Computed values

Calculations on Ba4MgCd in P4/mmm, tetragonal with r²SCAN yield a formation energy of -0.2 eV per atom.
With PET-OMat-S (machine-learned potential), we obtain for RuCoNiAl3 in P3m1, trigonal a formation energy of -0.6 eV per atom.
Calculations on chalcopyrite magnesium silicon arsenide with r²SCAN yield a formation energy of -0.4 eV per atom.
Calculations on ScZrTi2Bi2 in I4mm, tetragonal with HSE yield a formation energy of -0.4 eV per atom.
With SevenNet-l3i5 (machine-learned potential), we obtain for monoclinic aluminum niobate in C2/m, monoclinic a formation energy of -2.8 eV per atom.
With HSE, we obtain for Ta3W2 in I4/mmm, tetragonal (remark: doubtful: it includes the strain energy of another functional's geometry) a formation energy of -0.1 eV per atom.
With GGA-PBEsol, we obtain for Cs4Au2PAs in Amm2, orthorhombic a formation energy of -0.5 eV per atom.
Calculations on Zn3Cd2In2S8 in F222 with r²SCAN yield a formation energy of -0.8 eV per atom.
With r²SCAN, we obtain for SrNiH6 in R-3m, rhombohedral a formation energy of -0.3 eV per atom.
Calculations on Ga3AlNAs3 in Cm, monoclinic with HSE yield a formation energy of -0.4 eV per atom.
With MACE-MPA-0 (machine-learned potential), we obtain for Sc2SiO5 (scandium oxyorthosilicate) in Cmc21, orthorhombic a formation energy of -3.3 eV per atom.
Calculations on Ir3Rh in Pm-3m, cubic with RPA@PBEsol (remark: doubtful: it includes the strain energy of another functional's geometry) yield a formation energy of 0.0 eV per atom.
With PBEsol+D3(BJ), we obtain for LuMgPO in R-3m, rhombohedral (remark: doubtful: it includes the strain energy of another functional's geometry) a formation energy of -2.0 eV per atom.
Calculations on Y4AuZn2Al in R-3m, rhombohedral with BEEF-vdW (remark: doubtful: it includes the strain energy of another functional's geometry) yield a formation energy of -0.5 eV per atom.
Calculations on TbRu2B2 in I4/mmm, tetragonal with r²SCAN yield a formation energy of -0.5 eV per atom.
Calculations on Mg2CdZnTe4 in R3m, rhombohedral with r²SCAN yield a formation energy of -0.8 eV per atom.
With optB88-vdW, we obtain for Ta2W2Cu in I4/mmm, tetragonal a formation energy of 0.1 eV per atom.
With GGA-PBEsol, we obtain for Mg2YPd2 in I4/mmm a formation energy of -0.6 eV per atom.
Calculations on BaAu2Bi2 in P21/m, monoclinic with r²SCAN yield a formation energy of -0.6 eV per atom.
Calculations on TaNbN in P4/nmm, tetragonal with TPSS yield a formation energy of -0.7 eV per atom.
With rVV10, we obtain for PdSnSe4 in C2/m, monoclinic a formation energy of -0.3 eV per atom.
Calculations on Mg2BeHgZn2Te4S2 in P1, triclinic with LDA (remark: doubtful: it includes the strain energy of another functional's geometry) yield a formation energy of -0.6 eV per atom.
With MACE-MPA-0 (machine-learned potential), we obtain for AuCd4 in I4/mmm, tetragonal a formation energy of -0.1 eV per atom.
With GGA-PBEsol, we obtain for stannite Cu2HgGeS4 a formation energy of -0.3 eV per atom.